1. HfSnO4 (Cmmm): GLLB-SC hole eff. mass (directional harmonic avg.) 2.116 m_0
2. SrPbZr2O6 (Pmm2), on the lattice of BaPbZr2O6: LDA calculated Eg^dir 3.320 eV
3. rock-salt CoO: PBEsol (remark: not the ground state) DOS near EF (about ±0.2 eV) 1.935 states/eV per atom, average Fermi velocity 1.109 10⁵ m/s, spin polarization around the Fermi energy -80.86 %, largest local spin magnetic moment μ_spin 2.564 Bohr magnetons [experiment: ordered moment 3.8 μB (NaCl type, for Co, extrapolated to 0 K)]
4. CuCdS2 (P-4m2), 4 GPa: PBE relative change in volume ΔV/V0 -5.342 %
5. SnGeTe2 (Pmn21), biaxial ε∥ = -1.5%, (010) plane: rVV10 longest Te bond length in the first coordination shell 3.034 Å, strain along the (010) plane normal 0.591 %
6. Bi2Sb2Te3Se3, sheet, ε_biax = -1.6% in plane: PBEsol valence band maximum below the vacuum level 5.22 eV
7. Ge7Si (P3m1): r2SCAN volume 22.4 Å³/atom
8. Hf2ZrTiO8 (C222), +3.6% biaxial strain in the (001) plane: r2SCAN+D3(BJ) volume 13.7 Å³/atom
9. Y3Sc4InN8 (Pm), 1.5 GPa: PBE a 5.763 Å, lattice parameter b 3.315 Å, c-axis lattice parameter 10.93 Å, crystal density 5.437 g/cc, average nearest-neighbor distance ⟨dNN⟩ 2.284 Å, minimum first-shell distance around Sc 2.217 Å
10. VTaGe2Si2 (C2): PBE DOS near EF (about ±0.2 eV) 0.480 states/eV per atom
11. NbVN2 (Cm): r2SCAN DOS near EF (about ±0.4 eV) 0.146 states/eV per atom, energy relative to the Pmm2 ordering -11.64 meV per atom
12. TaW2Nb (F-43m), in the unit cell of TaW2Mo: RPBE DOS near EF (about ±0.2 eV) 0.625 states/eV per atom, average Fermi velocity 7.427 10⁵ m/s